Computed values

Formula & Symmetry & System & Method & Remark & Result \\
\hline
Pb$_2$CuWO$_6$ & No. 87 & +1% uniaxial strain parallel to [001] & DFT (PBEsol) & - & average DOS within approximately ±0.2 eV of the Fermi level 0.123 states/eV per atom; spin polarization P close to the Fermi level 44.83 %; maximum atom-resolved spin moment 0.458 Bohr magnetons; strain energy 0.357 meV per atom; σ$_{uniaxial}$ (tensile > 0) 0.907 GPa \\
MgHfHg$_6$ & No. 187 & - & DFT (r2SCAN) & - & a-axis lattice constant 6.428 Å; length of lattice vector c 4.808 Å; crystallographic density D$_x$ 13.57 g cm⁻³; mean NN distance 3.009 Å; distance from mercury to the closest atom in its first coordination shell 3.008 Å; largest Hg–ligand distance in the first coordination shell 3.297 Å \\
Mn$_3$SeTe$_2$ & No. 44 & - & SevenNet-0 (machine-learned potential) & - & incompressibility 45 GPa \\
Sc3YAl2N6 & C2/m & - & DFT (PBEsol) & - & calculated minimum direct band gap 0.399 eV \\
MoSTe & No. 160 & - & DFT (LDA) & - & cell volume per atom 20.4 Å3/atom \\
MnPSe3 & C2/m & - & rev-vdW-DF2 & - & electron effective mass m* 1.51 m0 \\
CoPd$_2$NiGe$_4$ & No. 6 & - & DFT (PBEsol) & - & average DOS within approximately ±0.2 eV of the Fermi level 0.326 states/eV per atom \\
CaMg$_{14}$Ta & No. 187 & - & DFT (PBEsol) & - & incompressibility 41 GPa \\
WMo$_3$O$_{12}$ & No. 6 & +1% uniaxial strain parallel to [100] & hybrid DFT (HSE06) & - & calculated E$_{gap}$ 2.82 eV \\
Sr$_2$TiSnO$_6$ & No. 87 & - & PBEsol+U & - & calculated E$_{gap}$ 2.79 eV \\
HfNbN2 & P-6m2 & - & DFT (PBEsol) & - & average DOS within approximately ±0.2 eV of the Fermi level 0.421 states/eV per atom; Fermi velocity averaged over the Fermi surface 3.489 10⁵ m/s \\
HfTiSnSiO8 & I-4m2 & - & DFT (PBEsol) & - & harmonic average of the effective mass of holes over crystal directions 1.443 m0 \\
Ag$_2$Pb$_2$Fe$_3$O$_6$ & No. 12 & - & PBE+U & - & cell volume per atom 16.9 Å3/atom \\
WTe2 & - & sheet & HSE06@PBE & doubtful: the step to a band edge, which was taken from another method's bands, may not hold here & ionization potential (IP) 4.83 eV \\
Cr$_3$NaN & No. 115 & - & DFT (LDA) & - & net spin moment 0.00 μB/atom \\
cubic double perovskite Ba$_2$BiSbO$_6$ & - & (001) biaxial strain, ε = +1.2% & PBEsol+D3 & - & harmonic average of the effective mass of holes over crystal directions 0.679 m0; strain energy 4.302 meV per atom; half-trace of the in-plane stress tensor (compression negative) 3.486 GPa \\
FeNi$_2$O$_4$ & No. 227 & - & DFT (PBEsol) & doubtful & average DOS within approximately ±0.4 eV of the Fermi level 0.763 states/eV per atom \\
Al$_2$TeSe & - & nanosheet & DFT (PBE) & doubtful & electron affinity (EA) 3.61 eV \\
NbMoS$_2$Se$_2$ & No. 187 & (0001) biaxial strain, ε = -3% & rev-vdW-DF2 & - & cell volume per atom 18.9 Å3/atom \\
Ge$_4$SSe$_3$ & No. 6 & (001) biaxial strain, ε = -1.6% & rev-vdW-DF2 & - & a-axis lattice constant 4.301 Å; unit-cell edge length b 3.778 Å; length of lattice vector c 10.94 Å; crystallographic density D$_x$ 5.229 g cm⁻³; mean NN distance 2.535 Å; distance from sulfur to the closest atom in its first coordination shell 2.441 Å \\
EuZnAlP$_2$ & No. 11 & +0.75% uniaxial strain parallel to [010] & DFT (PBE) & - & net spin moment 1.40 μB/atom \\
Rb$_2$CuSbCl$_6$ & No. 164 & - & MACE-MPA-0 (machine-learned potential) & - & cell volume per atom 30.0 Å3/atom \\
PdAu & No. 44 & - & DFT (PBE) & - & cell volume per atom 16.6 Å3/atom \\
HfRuC & No. 189 & - & PET-MAD-S 1.6 (machine-learned potential) & - & Hill shear modulus 136.0 GPa; VRH-averaged elastic modulus E 344.2 GPa; elastic constant C$_{11}$ 434.5 GPa; elastic constant C$_{12}$ 161.2 GPa; elastic constant C$_{13}$ 150.2 GPa; elastic constant C$_{33}$ 414.1 GPa \\
Pt7Ni & P2/m & - & MACE-MPA-0 (machine-learned potential) & - & frequency of the lowest Γ-point optical mode (negative values denote imaginary frequencies) 50.02 1/cm \\
NbW$_2$MoSe$_8$ & No. 25 & -1% uniaxial strain parallel to [001] & rev-vdW-DF2 & - & largest Se–ligand distance in the first coordination shell 2.590 Å; mean ε$_{trans}$ 0.199 % \\
CdZnS$_2$ & No. 115 & - & DFT (r2SCAN) & - & a-axis lattice constant 3.957 Å; length of lattice vector c 5.707 Å; crystallographic density D$_x$ 4.497 g cm⁻³; mean NN distance 2.398 Å \\
CuAu-ordered GaAlAs2 & P-4m2 & - & WC & - & calculated minimum direct band gap 0.963 eV \\
Ti3W3Zn4 & Amm2 & - & PET-OMAD-S (machine-learned potential) & - & cell volume per atom 14.8 Å3/atom \\
Nb$_2$SeTe$_3$ & No. 156 & - & optB88-vdW & - & enthalpy of formation -0.51 eV/atom \\
TiWS$_3$Se & No. 156 & - & PBE+D3(BJ) & - & enthalpy of formation -1.00 eV/atom \\
Hf2Ti5N7 & C2/m & C2/m order with 52% unlike pairs & PET-OMat-S (machine-learned potential) & - & Hill shear modulus 141.5 GPa; VRH-averaged elastic modulus E 358.3 GPa; Poisson's ratio (Voigt–Reuss–Hill average) 0.266; speed of sound (longitudinal, polycrystalline) 7.448 km/s; shear sound speed (polycrystalline) 4.205 km/s; Θ$_D$ (elastic) 640.2 K \\